1. Ca6AuZn5 (Cmmm): HSE average DOS within approximately ±0.4 eV of the Fermi level 0.541 states/eV per atom
2. Tl₂Cu₂HfSe₄ (#12), neutral selenium-site vacancy (4-fold site), periodic cell with 27 atoms: r²SCAN avg. 1NN radial relaxation around the defect (+ outward, − inward) -0.294 angstrom, largest atomic shift in the host crystal 0.952 angstrom
3. SrNbO₃ (#62), (001) facet, 11.3 Å slab: GGA-PBEsol γ_surf 1.4 J m-2
4. purple plague (AuAl2) (Fm-3m), Ni substituting for Au, 1 in 8: WC average DOS within approximately ±0.4 eV of the Fermi level 0.310 states/eV per atom